According to PBEsol, B6 Co2 Hf1 Ti1 in C2/m (at 2.5 GPa) has a density of states N(E) averaged over approximately EF ± 0.4 eV of 0.270 states/eV per atom.
According to PBEsol, Rb2LiCdF6 in Fm-3m (+1% biaxial strain in the (001) plane) has a volume per atom of 15.0 Å^3/atom.
At the mBJ level, CaZrO3 in P4/mbm (remark: doubtful) shows a mh* (harmonic average over directions) of 1.557 m_0.
According to HSE06, Hg3 S5 Zn2 in I-4m2 (+1% uniaxial strain along [001]) has a calculated band gap of 1.26 eV.